SnSi₁₀C (space group Pm), Ga incorporated on the Si sublattice (GaSi) (site 10 of 10), 1 in 40 | AM05 (remark: doubtful: it includes the strain energy of another functional's geometry) | substitution energy: 0.51 eV
Hf₂Se₃Te (space group P3m1), As incorporated on the Te sublattice (AsTe) (site 1 of 2), 1 in 8 | rVV10 | substitution energy: 0.85 eV